Calculated properties

PBEsol on r2SCAN+rVV10 geometries predicts that Sr5Ti4O13:La,Na (RP structure, 2 La_Sr and 2 Na_Sr per 2 f.u.) (lowest arrangement found, stress-free, space group P1, the ideal Ruddlesden-Popper cell's axes a ≤ b) (remark: not checked against measurements; its symmetry isn't settled) has a ⟨Z*_aa⟩ of O of -3.05 e, a mean O BEC along b of -3.05 e and a mean O Born charge Z* parallel to the c axis of -2.70 e. PBEsol on r2SCAN+rVV10 geometries gives perovskite BaZrO3 with 2 N for O and 1 O vacancy in 8 formula units (lowest arrangement found, stress-free, space group Pm, pseudocubic axes a ≤ b ≤ c) (remark: not checked against measurements) a ⟨Z*_aa⟩ of O of -3.06 e, a mean O BEC along b of -2.96 e, a mean O Born charge Z* parallel to the c axis of -2.78 e, a ⟨Z*_aa⟩ of N of -2.15 e, a mean N BEC along b of -3.74 e and a mean N Born charge Z* parallel to the c axis of -3.83 e. PBEsol on r2SCAN+rVV10 geometries gives (Ba, Hf) co-substituted perovskite CaTiO3 (2 Ba on Ca sites and 2 Hf on Ti sites per 8 formula units) (one quasi-random cell, stress-free, space group Cc, pseudocubic axes a ≤ b ≤ c) (remark: not checked against measurements) a ⟨Z*_aa⟩ of O of -2.93 e, a mean O BEC along b of -2.93 e and a mean O Born charge Z* parallel to the c axis of -2.71 e.